Calculated properties

The reaction CCl4(g) → CCl3* + Cl* (dissociative adsorption; CCl3 goes to the As atom and Cl to the Ga atom) at two bonded surface atoms (bare Ga and bare As) on bare GaAs(111)A-(2×2) (1.66 nm² surface cell) was studied in transition-state theory on rev-vdW-DF2//r²SCAN+rVV10 (remark: r2SCAN+rVV10 missed its lab check on barriers), where its log10 of the rate of crossing the barrier in s⁻¹ (from the gas at 1 Torr, per free site, 400 °C) equals 2.2, its log10 of the rate of crossing the barrier in s⁻¹ (from the gas at 1 Torr, per free site, 550 °C) equals 2.3, its log10 of the rate of crossing the barrier in s⁻¹ (from the gas at 1 Torr, per free site, 700 °C) equals 2.4, its log10 of the rate constant of crossing the barrier in s⁻¹ (from the adsorbed state, 400 °C) equals 10.5, its log10 of the rate constant of crossing the barrier in s⁻¹ (from the adsorbed state, 550 °C) equals 10.9 and its log10 of the rate constant of crossing the barrier in s⁻¹ (from the adsorbed state, 700 °C) equals 11.2.
Within r²SCAN ΔSCF on r²SCAN+rVV10 geometries, an O atom (in C2H6ClO3Si; bonded to 2 O) of the adsorbed product of the step O-SiMe2Cl* + O3 → O-SiMeCl(OOOMe)* (earlier: SiMe2Cl2 binds at O-H and loses Cl as HCl) on α-cristobalite SiO2(101) with 4.9 single silanols per nm² (coverage 0.61 per nm²) (remark: its lab check passed, but had no case like this; the product may have lower forms) is found to have an initial-state part of the O 1s shift (relative to the substrate's own line) of 3.45 eV.
gaseous Co(CO)2(NO)(SMe2) (name: dicarbonyl(dimethyl sulfide)(nitrosyl)cobalt) was studied in G0W0@ωB97X-D3(BJ)//ωB97X-D3(BJ) (remark: not checked against measurements; spin-contaminated), where its binding energy of occupied level 25 (counted from the highest, with levels of like energy grouped) equals 15.9 eV, its binding energy of occupied level 26 (counted from the highest, with levels of like energy grouped) equals 15.9 eV, its binding energy of occupied level 27 (counted from the highest, with levels of like energy grouped) equals 16.0 eV, its binding energy of occupied level 28 (counted from the highest, with levels of like energy grouped) equals 16.3 eV, its binding energy of occupied level 29 (counted from the highest, with levels of like energy grouped) equals 16.7 eV and its binding energy of occupied level 30 (counted from the highest, with levels of like energy grouped) equals 18.8 eV.
SiH3N(CH3)2 on CH3CH(CH3)O-covered C54 TiSi2(111) (Si-terminated, initially 4.4 CH3CH(CH3)O/nm²) (surface cell area 1.36 nm²) was studied in optB88-vdW//rev-vdW-DF2 (remark: the same calculation in rev-vdW-DF2 missed its lab check on clean surfaces; the surface itself rearranges; the layer rearranges into a lower form than its reference; an adsorbed state may be short-lived; it may split as it lands; the search may have missed a lower arrangement of the layer), where its adsorption energy (negative if bound) equals -0.47 eV.